DFT results

We ran HSE06 hybrid DFT on Sc on Zn's site in wurtzite ZnO in P63mc (charge +1) and found that its distance from Sc to O (the 3 nearest O) is 1.99 Å, its stretching force constant between Sc and O (the 3 nearest O) is 10.6 eV/Å², its distance from Sc to O (the 4th nearest O) is 2.00 Å and its stretching force constant between Sc and O (the 4th nearest O) is 9.7 eV/Å².
We ran r2SCAN+rVV10 on layered hexagonal Al0.67Sc0.33N (layers constrained to be planar) co-doped with 8.33% Mg on the cation sublattice and 8.33% O on the anion sublattice (0 GPa, Al28Sc16Mg4N44O4 quasirandom supercell, single configuration) and found that its volume per cation site is 22.09 Å³ and its c/a ratio is 1.251.